Ru (space group P63/mmc), Ti-B pair (Ti on Ru's site and interstitial B), 96-site supercell, 2.12 Å apart, sharing 2 host neighbours, B beside 5 Ru by r2SCAN meta-GGA => d_min(B-Ru) 1.99 Å